Calculated properties

Calculations on Ge2BiSb3Te2Se6 (Cm) with PET-OMat-S (machine-learned potential) yield a V/N of 30 Å^3/atom. Calculations on Ga substituting for Zn in ZnSiAs2 (R3m) (25% Ga) with GGA-PBE yield a density of states within about 0.4 eV of the Fermi energy of 0.190 states/eV per atom. With GGA-PBEsol, we obtain for As substituting for S in a sheet of Cu2WS4 (6.25% As) (remark: doubtful) a valence band maximum below the vacuum level of 5.6 eV. Calculations on K2ClI (R-3m) with PET-MAD-S 1.6 (machine-learned potential) yield a V/N of 37 Å^3/atom. Calculations on the (11-20) surface of Al2AsSb (P3m1) (4.2 Å film) with HSE06@PBE yield an EA of 3.5 eV. With GGA-PBEsol, we obtain for gamma-MoC(11-20) (P-6m2) (film 4.4 angstroms in thickness) a density of states within about 0.2 eV of the Fermi energy of 0.677 states/eV per atom. In the lab, bulk AgInS2 (chalcopyrite, I-42d) shows a band gap of 1.9 eV (direct, at unspecified low temperature, electroreflectance). Calculations on the (110) surface of chalcopyrite AgInS2 (I-42d) (8.4 Å film) with HSE06@PBE yield a calculated energy band gap of 2.3 eV. With r²SCAN+D3(BJ), we obtain for Al5PAs3Sb(010) (Cm) (film 6.1 angstroms in thickness) (remark: doubtful: it includes the strain energy of another functional's geometry) a surface energy per unit area of 1.0 J/m^2. With PBEsol+D3, we obtain for a Se(S) center in Ga2CS (R3m) (1-in-7 replacement) (remark: doubtful: it includes the strain energy of another functional's geometry) an energy of substitution of 0.7 eV. Experimentally, AlP (F-43m) has a static permittivity of 9.8 (300 K). With LDA, we obtain for zinc-blende AlP (F-43m) a static dielectric constant ε0 of 10. Calculations on a Si(As) center in As (Cmce) (1-in-24 replacement) with r²SCAN yield a density of states within about 0.4 eV of the Fermi energy of 0.142 states/eV per atom. Calculations on RuNiGeSi(001) (P21/m) (film 6.5 angstroms in thickness) with GGA-PBE yield a density of states within about 0.2 eV of the Fermi energy of 0.454 states/eV per atom. With SevenNet-l3i5 (machine-learned potential), we obtain for InTiF4 (P-43m) a heat of formation of -2.7 eV/atom. Calculations on rock-salt PbSe(001) (film 15.2 angstroms in thickness) with HSE06@PBE yield a valence band maximum below the vacuum level of 4.6 eV. Calculations on ZrTi3O8(010) (Cmmm) (film 9.8 angstroms in thickness) with HSE06 yield an EA of 5.0 eV. Calculations on a H(N) center (site 1 of 3) in Hf3CN2 (P2/m) (1-in-8 replacement) with GGA-PBEsol yield an energy of substitution of 2.8 eV.